Calculated properties

When In3Ga2As5 [R3m] is calculated with r2SCAN+rVV10, the ΔH_f is -0.36 eV atom⁻¹.

We ran HSE06 on orthorhombic ordered Mg0.7Zn0.3O [Pmmn] and found that its ΔH_f is -2.38 eV atom⁻¹.